Simulation summary

- Y5Si3 (I4/mcm), neutral N_i defect, 32-atom cell: r2SCAN+D3(BJ) density of electronic states g(E) within roughly 0.4 eV on either side of the Fermi level 0.885 states/eV per atom